* the reaction cyclo[CCH(O)CH2CH2CCHCH2CH2]* → cyclo[CCH(O)CH2CH2CCHCH2CH]* + H* on Rh(111): optB88-vdW//rev-vdW-DF2 (remark: the same calculation in rev-vdW-DF2 missed its lab check) activation barrier from the adsorbed reactant 0.35 eV
* hydrogen interstitial (H_i) in amorphous Ga-Zn oxide with Ga:Zn = 1:2, 156-atom supercell, sample 3: HSE06 (relaxed in HSE06) + transition-state theory with r2SCAN prefactors (remark: a learned potential made the glass; the activation energy is too high, to judge by measurements) log10 of the defect's diffusivity in cm²/s (at 100 °C, Fermi level at the conduction band minimum, with trapping at charge -1) -18.8, log10 of the defect's diffusivity in cm²/s (at 200 °C, Fermi level at the conduction band minimum, with trapping at charge -1) -14.8, log10 of the defect's diffusivity in cm²/s (at 300 °C, Fermi level at the conduction band minimum, with trapping at charge -1) -12.3, log10 of the defect's diffusivity in cm²/s (at 400 °C, Fermi level at the conduction band minimum, with trapping at charge -1) -10.6
* Si₀.₅Ge₀.₅(100)-(2×1), with one Cl on each dimer atom, after replacing 3.3 Cl per nm² by F, reaction Cl(surface) + 1/2 F2(g) → F(surface) + 1/2 Cl2(g), simulation cell with a 1.23 nm² cross-section parallel to the surface: RPBE//r2SCAN+rVV10 (remark: r2SCAN+rVV10 missed its lab check on metals; one random arrangement of the alloy) mean reaction energy (from zero up to this coverage) -2.04 eV
* low-density amorphous InGaZnO₄ (4.75 g/cm³), Zn atom (bonded to 3 O; 3.98 Å from the defect) at an O vacancy (charge +2; the missing O was bonded to 1 In, 1 Ga and 1 Zn; nearest metals In at 2.3 Å, Zn at 2.4 Å, Ga at 2.7 Å, Zn at 2.9 Å and Zn at 3.5 Å): r2SCAN (remark: such values missed their lab check; a learned potential made the glass; includes a lasting rearrangement of the glass) quadrupole coupling C_Q of ⁶⁷Zn 56.4 MHz, field-gradient asymmetry η 0.17
* non-crystalline Ga-Zn oxide of metal composition Ga:Zn = 1:5, O atom (bonded to 4 Zn at 1.91 to 2.03 Å), defect-free, melt-quenched sample 2: r2SCAN with semicore states (remark: such values missed their lab check; a learned potential made the glass) quadrupole coupling C_Q of ¹⁷O 2.07 MHz
* amorphous oxide with a metal composition of In:Ga:Zn = 3:1:1, In atom (bonded to 5 O; 3.55 Å from the defect) at an O vacancy holding one H (charge +1; as H on metal; the missing O was bonded to 2 In and 1 Zn; nearest metals In at 1.9 Å, In at 2.2 Å, Zn at 3.0 Å, Ga at 3.2 Å and In at 3.7 Å): HSE06 on r2SCAN geometries (remark: such values missed their lab check, which had only other elements; a learned potential made the glass; includes a lasting rearrangement of the glass) quadrupole coupling C_Q of ¹¹⁵In 329 MHz
* hexagonal TaN (P-6m2), B interstitial, energetically most favorable site, B supplied by B₂H₆ precursor, H₂ given off: r2SCAN+rVV10 on rescaled r2SCAN geometries (remark: not checked against measurements) solution energy (without zero-point energy) 5.62 eV, solution energy (with zero-point energy from r2SCAN) 5.31 eV
* rutile SnO₂ (P4₂/mnm), vanadium at the Sn position, charge state +1, free-carrier scattering neglected, defect concentration 1 × 10²⁰ cm⁻³, directionally averaged: PBEsol (partly with r2SCAN force constants) + T-matrix and Boltzmann transport (remark: the same calculation in r2SCAN missed its lab check on dopants that give free carriers; the defect's scattering is probably a little low; the change in the bonds probably reaches beyond the atoms calculated) lattice thermal conductivity at 300 K (free paths limited by boundaries to 20 nm) 9.26 W/(m K), lattice thermal conductivity at 300 K (free paths limited by boundaries to 100 nm) 16.1 W/(m K), lattice thermal conductivity at 300 K (free paths limited by boundaries to 1000 nm) 23.8 W/(m K)
* SiO2 on Si(001) (model 3), Si dangling bond (backed by three Si, a centre of the Pb family) near the interface, 0.9 Å into the Si from interface 1: TASK (remark: one site in one model; shallow levels aren't counted) stable charge with the Fermi level at the VBM of Si 0.00 e, stable charge with the Fermi level at the CBM of Si -1 e
* cyclo[CH(SiI₂)CHCHCHCH](a) → cyclo[CH(SiI)CHCHCHCH](a) + I(a) step on a NiSi₂(111) slab with Si termination: r2SCAN+rVV10//rev-vdW-DF2 (remark: the same calculation in rev-vdW-DF2 missed its lab check) activation barrier from the adsorbed reactant 0.57 eV
* bare W(110), ordered monolayer of the amine C6H7N (R-NH2 → RNH2*, R = phenyl), 3.54 molecules per nm², 1 per cell: r2SCAN+rVV10 on rev-vdW-DF2 geometries (remark: this kind of calculation missed its lab check; such changes were mostly too negative) change in work function on coating -2.21 eV
* orthorhombic PtSi (Pnma), (101) surface plane, outer planes as cut: Si/Si/Si/Pt at depths of 0.0/0.8/1.5/1.6 Å, axes: 5.7 × 3.6 × 6.0 Å: RPBE//rev-vdW-DF2 (remark: not checked against measurements) work function 4.36 eV; vs measured: PtSi (Pnma): work function = 5.4 eV (approximate mid-value of reported values)
* the gas-phase oxidative addition Ru(PhEt) + H2 → RuH2(PhEt), PhEt: ethylbenzene: r2SCAN-D4//ωB97X-D3(BJ) (ωB97X-V for some structures) (remark: the same calculation in ωB97M-V missed its lab check on activation energies; DFT didn't confirm the whole path) transition-state enthalpy at 298 K (relative to the separated reactants, triplet path, step 2 of 2) -88.3 kJ/mol
* aqueous [RuF₃(OH)(H₂O)₂]⁻ ion, spin-1/2 octahedral complex: B3LYP-D4/C-PCM with no outer waters highest harmonic wavenumber 3784 cm-1
* 4H-SiC, B interstitial, charge-state-specific ground-state geometry: HSE06 (remark: not checked against measurements) lowest principal value of the elastic dipole (positive if it expands the crystal) (charge +1, Fermi level at the valence band top) 0.8 eV, middle principal value of the elastic dipole (positive if it expands the crystal) (charge +1, Fermi level at the valence band top) 0.8 eV, highest principal value of the elastic dipole (positive if it expands the crystal) (charge +1, Fermi level at the valence band top) 9.2 eV
* α-quartz SiO₂ (P3₂21), defect pair of B at the Si position and C at the O position, charge -1, spin 1, about C1 symmetry, nucleus: C with 1 B at 1.59 Å and 1 Si at 1.78 Å, part of the defect and with the most spin: PBEsol on HSE06 geometries isotropic ¹³C hyperfine coupling a 72.1 MHz, axial ¹³C hyperfine coupling b (A∥ = a + 2b) -35.1 MHz, net spin on the atom (in its Voronoi cell) 1.602 electrons
* single gas-phase pair of neutral Sb and Os atoms, lowest potential curve found, separated-atom asymptote set to zero: scalar-relativistic MP2 (remark: not checked against measurements) interaction energy (0.45 Å apart) 5848.1 eV, interaction energy (1 Å apart) 302.8 eV
* 3-layer stack of GaS in AbbA BccB AbbA stacking, stacking order: bottom → top, anions: uppercase: rev-vdW-DF2 (remark: not checked against measurements) mean electrostatic potential at layer 2's atoms minus layer 1's (from the bottom) -9.6 mV, mean electrostatic potential at layer 3's atoms minus layer 2's (from the bottom) 9.6 mV
* C_3≡Si• defect near the interface of SiO₂ on the polar faces of 4H-SiC, 0.8 Å into the 4H-SiC from interface 1, the Si face, (0001), of 4H-SiC against SiO2, total charge 0, reaction: Si-H → bare Si + H in a nearby bond: r2SCAN (remark: one path at one site in one model; the bonds that change differ from those named; a lower spin state wasn't relaxed; the same calculation in HSE06 missed its lab check) energy of the transition state relative to the neutral passivated site alone 3.95 eV
* gaseous InBr, name: indium monobromide: ωB97M-V//ωB97X-D3(BJ) In 5p share of the extra electron's orbital in the relaxed anion 93 %, root-mean-square radius of the extra electron's orbital in the relaxed anion 2.7 Å
* CH₃CHCHC(ads) → CH₂CHCHC(ads) + H(ads) on the Ir(211) surface: harmonic transition-state theory on RPBE//rev-vdW-DF2 log10 of the forward rate constant in s⁻¹ (200 °C) 5.8, log10 of the forward rate constant in s⁻¹ (300 °C) 7.0, log10 of the forward rate constant in s⁻¹ (400 °C) 7.8, log10 of the backward rate constant in s⁻¹ (300 °C, per site at unit coverages) 2.7
* single gas-phase pair of neutral Mn and Ba atoms, lowest-energy state found, classical scattering from the repulsive branch, Mn incident on Ba at rest, as a function of laboratory energy: scalar-relativistic r2SCAN (remark: not checked against measurements) nuclear stopping cross section (at 140 eV) 246 eV Å², nuclear stopping cross section (at 420 eV) 469 eV Å², nuclear stopping cross section (at 1400 eV) 859 eV Å², nuclear stopping cross section (at 4200 eV) 1360 eV Å²
* hydroxylated m-ZrO₂(-111) with 2.3 terminal OH, 2.3 bridging OH and 2.3 adsorbed H₂O per nm², band of the free O-H stretch of hydrogen-bonded OH2 bonded to Zr (3 modes per cell), cell covering 1.3 square nanometres: rev-vdW-DF2 (remark: such values missed their lab check in r2SCAN+rVV10) harmonic wavenumber (intensity-weighted mean) 3596 cm-1
* amorphous Si3N4 with 4.3 NH2 and 4.3 NH per nm², bis(ethylcyclopentadienyl)ruthenium adsorbed on a full inhibitor layer of butylamine (bound by BuNH2 → C4H11N*; 1.7 per nm²), 1.16 nm² cell: transition-state theory on ωB97M-V//r2SCAN+rVV10 (remark: not checked against measurements; one patch of a glass that a learned potential made; the reference layer relaxed to a lower form; the slab has a lower form; with estimated vibrations) Arrhenius activation energy of molecular desorption (250 °C) 1.18 eV, log10 of the rate constant of molecular desorption in s⁻¹ (150 °C) 4.2, log10 of the rate constant of molecular desorption in s⁻¹ (250 °C) 6.9, log10 of the rate constant of molecular desorption in s⁻¹ (350 °C) 8.7
* one added water molecule (whole or as two hydroxyls) in amorphous In-Ga oxide (In:Ga = 1:5), at a site beside a void where it rests at charge 0 as two hydroxyls, with O bonded to Ga at 1.96 Å, Ga at 2.25 Å, In at 2.31 Å, and O bonded to Ga at 1.91 Å, Ga at 1.96 Å, Fermi level at the conduction band minimum, against water vapour: r2SCAN (remark: a learned potential made the glass; not checked against measurements, and a related check on crystals missed; without dispersion; one site in one model) formation energy (charge 0) -0.67 eV
* gas-phase reaction Al(CH3CH(CH2)CH3)I2 → Al(CH3)I2 + CH3CHCH2: r2SCAN+rVV10//PBE0-D3(BJ) (remark: not checked against measurements) reaction enthalpy at 298 K 84.0 kJ/mol
* the reaction Mo((CH3)3CN)2(N(CH3)2)2* → Mo((CH3)3CN)(N(CH3)2)2* + (CH3)3CN* on Mo(110) precovered with 9.1 NH per nm², 1.75 nm² cell: r2SCAN+rVV10//rev-vdW-DF2 (remark: the same calculation in rev-vdW-DF2 missed its lab check on clean surfaces' barriers; the layer rearranges into a higher form than its reference, and a lower one may exist; it binds differently on the clean surface) energy of the transition state less that on the clean surface, both relative to the gas 4.46 eV
* Σ9 (111)/(-1-15)[1-10] asymmetric tilt grain boundary in rock-salt TaC: LAK + Landauer transport (remark: the same calculation in r2SCAN missed its lab check on pure metals' clean boundaries; may not be converged) specific resistance 2.59 fΩ m², mean electron reflection probability (incident from the (111) grain) 75.2 %, mean electron reflection probability (incident from the (-1-15) grain) 72.1 %, Landauer conductance per area 0.2840 ×10¹⁵ S/m²
* SiH2(NMe2)2 adsorbed on TiN(111), with a full layer of NH in the places of the next N, associative (non-dissociative) adsorption at 1.08 nm⁻²: r2SCAN+rVV10 (remark: an idealized termination) deformation energy of the surface 0.03 eV, deformation energy of the adsorbate 0.08 eV, interaction energy of the deformed adsorbate and surface -0.63 eV, nonlocal dispersion term of the adsorption energy -0.44 eV
* Ge(100)-(2×1), with one H on each dimer atom, band of the Ge-H stretch of GeH bonded to three Ge (2 modes per cell) at the reacting site before the step Ge-H* + HfCl4 → Ge-HfCl3* + HCl, 1.3 nm² cell: r2SCAN+rVV10 mean length of the stretching bonds 1.541 Å, Cartesian force constant between the bond's two atoms (along the bond) 15.0 eV/Å²
* cubic YAl₂ (Fd-3m), Cl interstitial: PBEsol + defect scattering theory (remark: not checked against measurements) residual resistivity in the dilute limit 43.0 μΩ cm per at.%
* gas-phase dissociative ionization e⁻ + MoCl4(OEt) → MoCl3(OEt) + Cl⁺ + 2 e⁻: B2GP-PLYP-D3(BJ)//ωB97X-D3(BJ) (remark: not checked against measurements) thermochemical threshold energy at 0 K 15.45 eV